Calculated properties

With PBEsol, we obtain for cubic Nb3Sn (+2% biaxial strain in the (001) plane) a density of states within about 0.2 eV of the Fermi level of 1.283 states/eV per atom and a mean in-plane stress, positive in tension of 5.055 GPa.